Simulation summary

## TiI4 on amorphous SiO2 with 4.1 OH/nm², coverage 0.69 per nm², intact
rev-vdW-DF2//r²SCAN+rVV10 results
remark: the same calculation in r2SCAN+rVV10 missed its lab check; one small patch, and a learned potential made the glass; the surface is metastable, as it has a lower form
E_ads (negative for stable adsorption): -0.60 eV

## H2O on clean monoclinic HfO2(-111), coverage 0.76 per nm², intact
RPA@PBEsol//r²SCAN+rVV10 results
remark: not checked against measurements; at best metastable, as a reacted form is lower in r2SCAN+rVV10
E_ads (negative for stable adsorption): -1.23 eV

## H2S on 1 ML H-capped Si(111) (one H atop each top Si), coverage 0.87 per nm², intact
HSE06-D3//r²SCAN+rVV10 results
remark: not checked against measurements
E_ads (negative for stable adsorption): -0.18 eV

## Hf(OMe)4 adsorbed on bare Ru(0001), coverage 0.99 per nm², intact
rev-vdW-DF2 results
remark: the same calculation in r2SCAN+rVV10 missed its lab check; counts from the monomer, though the vapour can be largely dimers
E_ads (negative for stable adsorption): -2.40 eV

## acetone adsorbed on bare Mo(110), coverage 0.89 per nm², intact
vdW-DF2 results
remark: the same calculation in r2SCAN+rVV10 missed its lab check
E_ads (negative for stable adsorption): -1.32 eV

## HCl adsorbed on chlorinated α-Al2O3(0001), with 5.1 terminal Cl and 5.1 bridging OH per nm², coverage 0.73 per nm², intact
ωB97M-V//r²SCAN+rVV10 results
remark: not checked against measurements
E_ads (negative for stable adsorption): -0.15 eV